First-principles data

crystal & symmetry & case & functional & result \\
\hline
K2ThMo3O12 & C2/c & - & DFT (r2SCAN) & lattice thermal conductivity in its best direction at 300 K by the Boltzmann equation in r2SCAN 1.44 W/(m K); rise in the lattice thermal conductivity in r2SCAN at 300 K with one isotope of each element 0.4 % \\
CuAlTeS & I2$_{1}$2$_{1}$2$_{1}$, orthorhombic & temperature: 300 & DFT (r2SCAN) & lattice thermal conductivity in its best direction at 300 K by the Boltzmann equation in r2SCAN 4.10 W/(m K); mean lattice thermal conductivity with one isotope of each element at 300 K by the Boltzmann equation in r2SCAN 4.01 W/(m K); share of the heat-carrying phonons' scattering that is by four-phonon collisions at 300 K by the Boltzmann equation in r2SCAN 14.9 %; free path beyond which half of the heat is carried at 300 K by the Boltzmann equation in r2SCAN 104.3 nm; lattice thermal conductivity along a at 300 K by the Boltzmann equation in r2SCAN 3.93 W/(m K); lattice thermal conductivity along b at 300 K by the Boltzmann equation in r2SCAN 3.87 W/(m K) \\
Hg2CdZnS4 & I-42m & - & r2SCAN+rVV10 & lattice thermal conductivity in its best direction at 300 K by the Boltzmann equation in r2SCAN 1.23 W/(m K) \\
ZnGa$_{2}$GeN$_{4}$ & I$\bar{4}$2m, tetragonal & - & DFT (r2SCAN) & lattice thermal conductivity in its best direction at 300 K by the Boltzmann equation in r2SCAN 88.61 W/(m K); rise in the lattice thermal conductivity in r2SCAN at 300 K with one isotope of each element 10.9 % \\
SrMg$_{3}$GeN$_{4}$ & Cm, monoclinic & - & DFT (r2SCAN) & lattice thermal conductivity in its best direction at 300 K by the Boltzmann equation in r2SCAN 12.98 W/(m K) \\
ZnBe$_{2}$Te$_{3}$ & Imm2, orthorhombic & temperature: 300 & DFT (r2SCAN) & lattice thermal conductivity in its best direction at 300 K by the Boltzmann equation in r2SCAN 23.50 W/(m K); mean lattice thermal conductivity with one isotope of each element at 300 K by the Boltzmann equation in r2SCAN 22.30 W/(m K); share of the heat-carrying phonons' scattering that is by four-phonon collisions at 300 K by the Boltzmann equation in r2SCAN 7.7 %; free path beyond which half of the heat is carried at 300 K by the Boltzmann equation in r2SCAN 144.5 nm; lattice thermal conductivity along a at 300 K by the Boltzmann equation in r2SCAN 23.50 W/(m K); lattice thermal conductivity along b at 300 K by the Boltzmann equation in r2SCAN 17.62 W/(m K) \\
ordered Mg$_{0.75}$Cd$_{0.25}$S & P$\bar{4}$3m, cubic & - & DFT (r2SCAN) & lattice thermal conductivity in its best direction at 300 K by the Boltzmann equation in r2SCAN 12.86 W/(m K) \\
lithium metagermanate & Cmc2$_{1}$, orthorhombic & - & DFT (r2SCAN) & lattice thermal conductivity in its best direction at 300 K by the Boltzmann equation in r2SCAN 17.14 W/(m K) \\
Cd6PtO8 & Fm-3m & - & DFT (r2SCAN) & lattice thermal conductivity in its best direction at 300 K by the Boltzmann equation in r2SCAN 5.29 W/(m K) \\
monoclinic zinc metasilicate pyroxene & - & - & DFT (r2SCAN) & lattice thermal conductivity in its best direction at 300 K by the Boltzmann equation in r2SCAN 5.61 W/(m K) \\
AgZn$_{2}$AlS$_{4}$ & I$\bar{4}$2m, tetragonal & - & DFT (r2SCAN) & lattice thermal conductivity in its best direction at 300 K by the Boltzmann equation in r2SCAN 4.69 W/(m K) \\
Zn2SiO4-III & Pnma & - & DFT (r2SCAN) & lattice thermal conductivity in its best direction at 300 K by the Boltzmann equation in r2SCAN 12.79 W/(m K) \\
CuZn2GaTe4 & I-42m & - & DFT (r2SCAN) & lattice thermal conductivity in its best direction at 300 K by the Boltzmann equation in r2SCAN 12.24 W/(m K); rise in the lattice thermal conductivity in r2SCAN at 300 K with one isotope of each element 2.47 % \\
ZnBeGe$_{2}$N$_{4}$ & I$\bar{4}$, tetragonal & - & DFT (r2SCAN) & lattice thermal conductivity in its best direction at 300 K by the Boltzmann equation in r2SCAN 57.70 W/(m K) \\
Y$_{2}$HgO$_{4}$ & P$\bar{3}$m1, trigonal & temperature: 300 & DFT (r2SCAN) & lattice thermal conductivity in its best direction at 300 K by the Boltzmann equation in r2SCAN 7.02 W/(m K); mean lattice thermal conductivity with one isotope of each element at 300 K by the Boltzmann equation in r2SCAN 6.67 W/(m K); share of the heat-carrying phonons' scattering that is by four-phonon collisions at 300 K by the Boltzmann equation in r2SCAN 5.7 %; free path beyond which half of the heat is carried at 300 K by the Boltzmann equation in r2SCAN 47.6 nm; lattice thermal conductivity along a at 300 K by the Boltzmann equation in r2SCAN 7.02 W/(m K); lattice thermal conductivity along b at 300 K by the Boltzmann equation in r2SCAN 7.02 W/(m K) \\
Y2TeS2 & Pnma & temperature: 300 & DFT (r2SCAN) & lattice thermal conductivity in its best direction at 300 K by the Boltzmann equation in r2SCAN 2.76 W/(m K); mean lattice thermal conductivity with one isotope of each element at 300 K by the Boltzmann equation in r2SCAN 1.84 W/(m K); share of the heat-carrying phonons' scattering that is by four-phonon collisions at 300 K by the Boltzmann equation in r2SCAN 8.1 %; free path beyond which half of the heat is carried at 300 K by the Boltzmann equation in r2SCAN 8.8 nm; lattice thermal conductivity along a at 300 K by the Boltzmann equation in r2SCAN 1.48 W/(m K); lattice thermal conductivity along b at 300 K by the Boltzmann equation in r2SCAN 1.26 W/(m K) \\
NdAlTeO$_{6}$ & P$\bar{3}$1c, trigonal & - & DFT (r2SCAN) & lattice thermal conductivity in its best direction at 300 K by the Boltzmann equation in r2SCAN 8.28 W/(m K) \\
LiCdBO3 & P-1 & - & DFT (r2SCAN) & lattice thermal conductivity in its best direction at 300 K by the Boltzmann equation in r2SCAN 7.72 W/(m K); rise in the lattice thermal conductivity in r2SCAN at 300 K with one isotope of each element 2.34 % \\
AgZn2InTe4 & I-4 & temperature: 300 & DFT (r2SCAN) & lattice thermal conductivity in its best direction at 300 K by the Boltzmann equation in r2SCAN 3.84 W/(m K); mean lattice thermal conductivity with one isotope of each element at 300 K by the Boltzmann equation in r2SCAN 3.85 W/(m K); share of the heat-carrying phonons' scattering that is by four-phonon collisions at 300 K by the Boltzmann equation in r2SCAN 21.1 %; free path beyond which half of the heat is carried at 300 K by the Boltzmann equation in r2SCAN 144.8 nm; lattice thermal conductivity along a at 300 K by the Boltzmann equation in r2SCAN 3.84 W/(m K); lattice thermal conductivity along b at 300 K by the Boltzmann equation in r2SCAN 3.84 W/(m K) \\
GaAl4Sb5 & R3m & temperature: 300 & r2SCAN+rVV10 & lattice thermal conductivity in its best direction at 300 K by the Boltzmann equation in r2SCAN 41.99 W/(m K); mean lattice thermal conductivity with one isotope of each element at 300 K by the Boltzmann equation in r2SCAN 38.58 W/(m K); share of the heat-carrying phonons' scattering that is by four-phonon collisions at 300 K by the Boltzmann equation in r2SCAN 17.6 %; free path beyond which half of the heat is carried at 300 K by the Boltzmann equation in r2SCAN 465.9 nm; lattice thermal conductivity along a at 300 K by the Boltzmann equation in r2SCAN 41.99 W/(m K); lattice thermal conductivity along b at 300 K by the Boltzmann equation in r2SCAN 41.99 W/(m K) \\
Bi$_{4}$ZnO$_{9}$ & P2/c, monoclinic & - & DFT (r2SCAN) & lattice thermal conductivity in its best direction at 300 K by the Boltzmann equation in r2SCAN 1.76 W/(m K) \\
zinc-blende gallium nitride & F$\bar{4}$3m, cubic & - & DFT (r2SCAN) & lattice thermal conductivity in its best direction at 300 K by the Boltzmann equation in r2SCAN 224.11 W/(m K); rise in the lattice thermal conductivity in r2SCAN at 300 K with one isotope of each element 44.2 % \\
chalcopyrite cadmium silicon arsenide & I$\bar{4}$2d, tetragonal & - & DFT (r2SCAN) & lattice thermal conductivity in its best direction at 300 K by the Boltzmann equation in r2SCAN 7.97 W/(m K) \\
β-gallium(II) sulfide & - & - & r2SCAN+rVV10 & lattice thermal conductivity in its best direction at 300 K by the Boltzmann equation in r2SCAN 40.27 W/(m K) \\